First-principles data

compound; symmetry; case; theory; remark; result
HgZn4Se2Te3 (11-20) surface; No. 160; 6.3 Å film; hybrid DFT (HSE06); -; "mean nearest-neighbor separation 2.546 Å; height difference between the highest and lowest nuclei in the film 5.150 Å; shortest nearest-neighbor distance 2.408 Å"
WCo3 (100) surface; No. 59; 6.1 Å film; DFT (r2SCAN); -; "mean nearest-neighbor separation 2.464 Å; height difference between the highest and lowest nuclei in the film 4.074 Å; shortest nearest-neighbor distance 2.435 Å"
1T-TaTe2; P-3m1; sheet, 4 layers; r2SCAN+D3(BJ); -; "mean nearest-neighbor separation 2.788 Å; thickness between the outermost atoms 24.32 Å; average spacing between adjacent layers 6.904 Å"
Be4CdTe5; I-4m2; (100) surface, 6.1 Å film; hybrid DFT (HSE06); -; "mean nearest-neighbor separation 2.444 Å; height difference between the highest and lowest nuclei in the film 4.766 Å; shortest nearest-neighbor distance 2.380 Å"
Ir3RhAl4; I4/mmm; (100) surface, 8.4 Å film; DFT (r2SCAN); -; "mean nearest-neighbor separation 2.534 Å; height difference between the highest and lowest nuclei in the film 6.528 Å; shortest nearest-neighbor distance 2.492 Å"
ZrTaC2; -; (010) slab, about 9 Å thick, with W for the outermost Ta; DFT (PBEsol); -; "mean nearest-neighbor separation 2.157 Å; thickness between the outermost atoms 6.883 Å; shortest interatomic distance between a substituted site and the remainder of the film 1.988 Å"
MgZrPd2; -; (110) slab, about 9 Å thick, with Sn for the outermost Mg; DFT (PBEsol); -; "mean nearest-neighbor separation 2.751 Å; thickness between the outermost atoms 6.865 Å; shortest interatomic distance between a substituted site and the remainder of the film 2.856 Å"
HfTa2MoC4 (010) surface; No. 12; 4.7 Å film; DFT (r2SCAN); -; "mean nearest-neighbor separation 2.147 Å; height difference between the highest and lowest nuclei in the film 3.206 Å; shortest nearest-neighbor distance 2.084 Å"
Fe5O8 (110) surface; No. 12; 14.3 Å film; DFT (r2SCAN); -; "mean nearest-neighbor separation 1.882 Å; height difference between the highest and lowest nuclei in the film 13.38 Å; shortest nearest-neighbor distance 1.748 Å"
Ti2Co3Al2 (11-20) surface; No. 160; 6.9 Å film; DFT (r2SCAN); doubtful; "mean nearest-neighbor separation 2.358 Å; height difference between the highest and lowest nuclei in the film 6.079 Å; shortest nearest-neighbor distance 2.214 Å"
MnIr4 (001) surface; No. 87; 3.8 Å film; DFT (r2SCAN); not the ground state; "mean nearest-neighbor separation 2.589 Å; height difference between the highest and lowest nuclei in the film 2.489 Å; shortest nearest-neighbor distance 2.553 Å"
Sr2ScO3Cl (100) surface; No. 129; 4.1 Å film; hybrid DFT (HSE06); -; "mean nearest-neighbor separation 2.269 Å; height difference between the highest and lowest nuclei in the film 3.441 Å; shortest nearest-neighbor distance 1.960 Å"
Mn2Ga5 (100) surface; No. 127; 4.3 Å film; DFT (PBEsol); -; "mean nearest-neighbor separation 2.446 Å; height difference between the highest and lowest nuclei in the film 4.201 Å; shortest nearest-neighbor distance 2.443 Å"
Fe2Al3 (001) surface; No. 139; 21.4 Å film; DFT (PBEsol); -; "mean nearest-neighbor separation 2.419 Å; height difference between the highest and lowest nuclei in the film 19.50 Å; shortest nearest-neighbor distance 2.378 Å"
TaW3; -; (010) slab, about 9 Å thick ({110} on the underlying cubic axes), with Nb for the outermost Ta; DFT (PBEsol); -; "mean nearest-neighbor separation 2.691 Å; thickness between the outermost atoms 6.807 Å; shortest interatomic distance between a substituted site and the remainder of the film 2.743 Å"
Cu2HfSSe2 (001) surface; No. 12; 19.9 Å film; hybrid DFT (HSE06); -; "mean nearest-neighbor separation 2.411 Å; height difference between the highest and lowest nuclei in the film 19.10 Å; shortest nearest-neighbor distance 2.355 Å"
CeSi (010) surface; No. 62; 5.8 Å film; DFT (PBEsol); -; "mean nearest-neighbor separation 2.699 Å; height difference between the highest and lowest nuclei in the film 3.924 Å; shortest nearest-neighbor distance 2.386 Å"
YTlSSe (11-20) surface; No. 186; 10.1 Å film; hybrid DFT (HSE06); -; "mean nearest-neighbor separation 2.785 Å; height difference between the highest and lowest nuclei in the film 9.570 Å; shortest nearest-neighbor distance 2.578 Å"
Ga4N3As; Cm; (010) surface, 5.0 Å film; DFT (r2SCAN); -; "mean nearest-neighbor separation 1.953 Å; height difference between the highest and lowest nuclei in the film 4.570 Å; shortest nearest-neighbor distance 1.846 Å"
IrCu3; R-3m; (11-20) surface, 7.8 Å film; DFT (r2SCAN); -; "mean nearest-neighbor separation 2.461 Å; height difference between the highest and lowest nuclei in the film 6.451 Å; shortest nearest-neighbor distance 2.391 Å"
Hf3Zr2CN4 (110) surface; No. 107; 9.1 Å film; DFT (PBEsol); -; "mean nearest-neighbor separation 2.169 Å; height difference between the highest and lowest nuclei in the film 7.065 Å; shortest nearest-neighbor distance 2.062 Å"
NbIr (001) surface; No. 51; 4.8 Å film; DFT (PBEsol); -; "mean nearest-neighbor separation 2.657 Å; height difference between the highest and lowest nuclei in the film 2.589 Å; shortest nearest-neighbor distance 2.657 Å"
MgRhZn (001) surface; No. 139; 6.8 Å film; DFT (r2SCAN); -; "mean nearest-neighbor separation 2.598 Å; height difference between the highest and lowest nuclei in the film 4.846 Å; shortest nearest-neighbor distance 2.522 Å"
CaNiO3 (100) surface; No. 140; 5.0 Å film; DFT (r2SCAN); -; "mean nearest-neighbor separation 1.914 Å; height difference between the highest and lowest nuclei in the film 4.399 Å; shortest nearest-neighbor distance 1.740 Å"